Simulation summary

trigonal ordered K1.5Na1.5Bi (space group P-3m1, trigonal) | r2SCAN+rVV10, quasi-harmonic to first order | r2SCAN thermal pressure coefficient at 300 K: 1.37 MPa/K | Grüneisen γ (300 K, r²SCAN): 1.24 | mean linear thermal expansion coefficient at 300 K from r2SCAN: 30.4 10⁻⁶/K
cubic Li3P (space group Pm-3n, cubic) | r2SCAN+rVV10, quasi-harmonic to first order | r2SCAN thermal pressure coefficient at 300 K: 3.98 MPa/K | Grüneisen γ (300 K, r²SCAN): 1.56 | mean linear thermal expansion coefficient at 300 K from r2SCAN: 31.0 10⁻⁶/K